Computed values

Task: estimate the vdW-DF-cx result for potassium zinc antimonide (K4ZnSb2) (R-3m).
Answer: calculated band-gap energy 1.0 eV

Task: estimate the HSEsol result for the Ti-Ru-Pd compound Ti3RuPd4 (P4/mmm).
Answer: calculated band-gap energy 0.0 eV

Task: estimate the GGA-PBEsol result for the Al-Sc-Zn compound Al2ScZn (F-43m).
Answer: calculated band-gap energy 0.0 eV

Q: What does HSE06+D3 give for Te2Se (P6_3mc) (+2% uniaxial strain along [1-100])?
A: The calculated band-gap energy is 0.7 eV.

Task: estimate the HSE06 hybrid DFT result for the Ti-Rh compound Ti2Rh (I4/mmm) (+1% biaxial strain in the (100) plane).
Answer: calculated band-gap energy 0.0 eV
In experiments on unstrained Ti2Rh (phase not stated), the band gap is 0 eV (a metal, no gap).

Task: estimate the mBJ result for Mg5SSe4 (Immm).
Answer: calculated band-gap energy 2.8 eV

Task: estimate the HSEsol result for L12 PdCu3 (Pm-3m).
Answer: calculated band-gap energy 0.0 eV
In experiments on PdCu3 (Fm-3m), the band gap is 0 eV (a metal, no gap).

Task: estimate the WC result for Al4Sn2TeS (I-4).
Answer: calculated band-gap energy 0.7 eV